Simulation summary

Task: estimate the r2SCAN result for SrMgPt2Ge2 [P-3m1].
Answer: enthalpy of formation -0.84 eV/atom